At the PBEsol ΔSCF on r2SCAN+rVV10 geometries level, a C atom (in C2H5Ga; bonded to 2 H, C and Ga) of the adsorbed product of the step O-H* + O-GaEt2* → (O)2GaEt* + C2H6 (earlier: GaEt3 binds at O-H and loses Et as C2H6) on hydroxylated β-Ga2O3(010) at a terminal OH coverage of 5.8 nm⁻² and a bridging OH coverage of 5.8 nm⁻² (surface coverage 0.73 nm⁻²) (remark: not checked against measurements; the product may have lower forms) shows a carbon 1s core-level binding energy shift relative to C with 2 H, C and Ga neighbours in gaseous triethylgallium of -0.93 eV.

According to r2SCAN ΔSCF on r2SCAN+rVV10 geometries, a C atom (in C12H14Y; bonded to 3 H and C; one of 2 alike) of the adsorbed product of the step O-H* + Y(MeCp)3 → O-Y(MeCp)2* + MeCpH on α-cristobalite SiO2(101) surface with 4.9 single silanol groups per nm² (surface coverage 0.61 nm⁻²) (remark: not checked against measurements; the product may have lower forms) has a core-level C 1s binding-energy shift (relative to C bonded to 3 H and C in gaseous Y(MeCp)3) of -0.54 eV, an initial-state part of the C 1s shift (relative to C bonded to 3 H and C in gaseous Y(MeCp)3) of -0.04 eV and a final-state (screening) part of the C 1s shift (relative to C bonded to 3 H and C in gaseous Y(MeCp)3) of -0.50 eV.

According to HSE06 ΔSCF on r2SCAN+rVV10 geometries, a C atom (bonded to 2 O and C, and to Ge of the surface) of intact adsorbed CF3COOH on bare Ge(100), with buckled dimers (p(2×2)) (coverage 0.78 per nm²) (remark: not checked against measurements) has a C 1s XPS chemical shift referenced to the C atom bonded to C and 2 O in the free CF3COOH molecule of -5.05 eV.

According to HSE06 ΔSCF on r2SCAN+rVV10 geometries, a C atom (in C2H6ClSi; bonded to 3 H and Si; C-Si 1.83 Å) of reacted SiMe2Cl2 (split into C2H6ClSi (on O) and Cl (on Al)) on clean α-Al2O3(0001) (surface coverage 0.73 nm⁻²) (remark: not checked against measurements; other products may be lower) has a core-level C 1s binding-energy shift (relative to C bonded to 3 H and Si in gaseous SiMe2Cl2) of -1.97 eV.

At the PBEsol ΔSCF on r2SCAN+rVV10 geometries level, a C atom (in C4H12NSi; bonded to 3 H and C; one of 2 alike) of the adsorbed product of the step O-H* + SiH2(NEt2)2 → O-SiH2(NEt2)* + HNEt2 on hydroxylated monoclinic HfO2(-111) surface (2.3 terminal OH/nm², 2.3 bridging OH/nm²) (surface coverage 0.76 nm⁻²) (remark: not checked against measurements; the product may have lower forms) shows a core-level C 1s binding-energy shift relative to C bonded to 3 H and C in gaseous SiH2(NEt2)2 of -0.47 eV.

According to PBEsol ΔSCF on r2SCAN+rVV10 geometries, a C atom (in a molecule with no bond to the surface; bonded to 3 H and O; 7.3 Å above the adsorbate-free surface's top heavy atom) of intact adsorbed Hf(OMe)4 on Ru(0001) with 1 ML of H in fcc sites (surface coverage 0.99 nm⁻²) (remark: not checked against measurements; the hole is probably overscreened in this small cell; a charge-transfer final state, so the main line may lie higher) has a core-level C 1s binding-energy shift (relative to C bonded to 3 H and O in gaseous Hf(OMe)4, after adding the adsorbate-free surface's work function) of 0.47 eV.

According to r2SCAN ΔSCF on r2SCAN+rVV10 geometries, a C atom (bonded to 3 H and C; one of 2 alike) of intact adsorbed AlMe2(OiPr) on clean NiSi(010) slab (Miller indices referred to the Pnma cell with b shortest) (surface coverage 0.44 nm⁻²) (remark: not checked against measurements; the thin slab distorts; the surface is metastable, as it has a lower form; at best metastable, as a reacted form is lower) has a core-level C 1s binding-energy shift (relative to C bonded to 3 H and C in gaseous AlMe2(OiPr), after adding the adsorbate-free surface's work function) of -0.52 eV, an initial-state part of the C 1s shift (relative to C bonded to 3 H and C in gaseous AlMe2(OiPr), after adding the adsorbate-free surface's work function) of 1.24 eV and a final-state (screening) part of the C 1s shift (relative to C bonded to 3 H and C in gaseous AlMe2(OiPr), after adding the adsorbate-free surface's work function) of -1.76 eV.

According to r2SCAN ΔSCF on r2SCAN+rVV10 geometries, a C atom (in a molecule with no bond to the surface; bonded to H, 2 C and Pt; one of 4 alike) of intact adsorbed Pt(MeCp)Me3 on clean NiAl(110) (surface coverage 1.08 nm⁻²) (remark: not checked against measurements) has a core-level C 1s binding-energy shift (relative to C bonded to H, 2 C and Pt in gaseous Pt(MeCp)Me3, a mean over 4 such atoms, after adding the adsorbate-free surface's work function) of -0.75 eV, an initial-state part of the C 1s shift (relative to C bonded to H, 2 C and Pt in gaseous Pt(MeCp)Me3, a mean over 4 such atoms, after adding the adsorbate-free surface's work function) of 0.66 eV and a final-state (screening) part of the C 1s shift (relative to C bonded to H, 2 C and Pt in gaseous Pt(MeCp)Me3, a mean over 4 such atoms, after adding the adsorbate-free surface's work function) of -1.41 eV.

At the r2SCAN ΔSCF on r2SCAN+rVV10 geometries level, a C atom (in CH3; bonded to 3 H, and to Pt of the surface) of the adsorbed product of the step OMe* → O* + CH3* (earlier: OMe is adsorbed alone) on adsorbate-free Pt (111) facet (surface coverage 0.94 nm⁻²) (remark: not checked against measurements; the program warned about the relaxation's electronic state; the product may have lower forms) shows a core-level C 1s binding-energy shift (relative to C bonded to 3 H and O in gaseous MeOH, after adding the adsorbate-free surface's work function) of -3.73 eV, an initial-state part of the C 1s shift (relative to C bonded to 3 H and O in gaseous MeOH, after adding the adsorbate-free surface's work function) of 0.14 eV and a final-state (screening) part of the C 1s shift (relative to C bonded to 3 H and O in gaseous MeOH, after adding the adsorbate-free surface's work function) of -3.87 eV.

According to PBEsol ΔSCF on HSE06 geometries, a C atom (bonded to 1 C at 1.63 Å and 3 Si at 1.91 to 1.95 Å; bonded to the added C; 3.6 Å into the 4H-SiC from the interface) at C on Si's site (charge 0; 2.3 Å into the 4H-SiC from the interface) in a stack of nitrided SiO2 on 4H-SiC(11-20) (remark: atoms' shifts narrowly missed their lab check; one small model of the interface) has a ΔBE(C 1s) vs. the interior average of defect-free 4H-SiC of 0.65 eV, an initial-state term of the C 1s XPS chemical shift, measured from the mean peak position within the 4H-SiC of the defect-free model of 0.70 eV and a C 1s binding energy shift due to final-state effects, relative to the average inside the 4H-SiC with the defect absent of -0.05 eV.

According to RPBE ΔSCF on r2SCAN+rVV10 geometries, a C atom (bonded to 3 H and N; C-N 1.46 Å; one of 4 alike) of intact adsorbed Sn(NMe2)4 on bare W(110) (coverage 0.88 per nm²) (remark: not checked against measurements; at best metastable, as a reacted form is lower) has a work-function-corrected C 1s binding energy shift (adsorbate-free surface Φ added) from C bonded to 3 H and N in tetrakis(dimethylamido)tin(IV) vapour of -1.03 eV.

At the PBEsol ΔSCF on r2SCAN+rVV10 geometries level, a C atom (bonded to O and 2 C, and to O of the surface) of intact adsorbed acetylacetone (enol) on clean In2O3(111) (bixbyite, space group Ia-3) (surface coverage 0.56 nm⁻²) (remark: not checked against measurements; at best metastable, as a reacted form is lower) shows a shift in carbon 1s binding energy from that of carbon bonded to O and 2 C in gaseous acetylacetone at heavy-atom distances of 1.31, 1.38 and 1.49 Å of -0.02 eV.

At the RPBE ΔSCF on r2SCAN+rVV10 geometries level, a C atom (in C2H5Zn; bonded to 3 H and C) of the adsorbed product of the step N-H* + ZnEt2 → N-ZnEt* + C2H6 on NH/TiN(111) (1 ML, bulk-continuation N sites) (surface coverage 1.08 nm⁻²) (remark: not checked against measurements; an idealized termination; the product may have lower forms; the hole is probably overscreened in this small cell) shows a C 1s CLS (reference: C bonded to 3 H and C in gas-phase Et2Zn, work function φ of the adsorbate-free surface added) of -2.22 eV.

According to HSE06 ΔSCF on r2SCAN+rVV10 geometries, a C atom (in C9H21O3Ti; bonded to 3 H and C; C-C 1.51 Å; one of 4 alike) of the adsorbed product of the step Ti(OiPr)4 → Ti(OiPr)3* + OiPr* on clean wurtzite ZnO(10-10) (surface coverage 0.75 nm⁻²) (remark: not checked against measurements; the product may have lower forms) has a core-level C 1s binding-energy shift (relative to C bonded to 3 H and C in gaseous Ti(OiPr)4) of -0.19 eV.

At the r2SCAN ΔSCF on r2SCAN+rVV10 geometries level, a C atom (in C2H5Ga; bonded to 2 H, C and Ga) of reacted GaEt3 (split into C2H5Ga (on Ir) and 2 × C2H5 (on Ir)) on adsorbate-free Ir (111) facet (surface coverage 0.98 nm⁻²) (remark: not checked against measurements; other products may be lower) shows a core-level C 1s binding-energy shift (relative to C bonded to 2 H, C and Ga in gaseous GaEt3, after adding the adsorbate-free surface's work function) of -0.27 eV, an initial-state part of the C 1s shift (relative to C bonded to 2 H, C and Ga in gaseous GaEt3, after adding the adsorbate-free surface's work function) of 1.77 eV and a final-state (screening) part of the C 1s shift (relative to C bonded to 2 H, C and Ga in gaseous GaEt3, after adding the adsorbate-free surface's work function) of -2.04 eV.

According to r2SCAN ΔSCF on r2SCAN+rVV10 geometries, a C atom (bonded to 3 F and C; one of 2 alike) of intact adsorbed hexafluoroacetylacetone (enol) on adsorbate-free Cu (100) facet (surface coverage 0.99 nm⁻²) (remark: not checked against measurements) has a core-level C 1s binding-energy shift (relative to C bonded to 3 F and C in gaseous Hhfac, a mean over 2 such atoms, after adding the adsorbate-free surface's work function) of -2.93 eV, an initial-state part of the C 1s shift (relative to C bonded to 3 F and C in gaseous Hhfac, a mean over 2 such atoms, after adding the adsorbate-free surface's work function) of -0.60 eV and a final-state (screening) part of the C 1s shift (relative to C bonded to 3 F and C in gaseous Hhfac, a mean over 2 such atoms, after adding the adsorbate-free surface's work function) of -2.33 eV.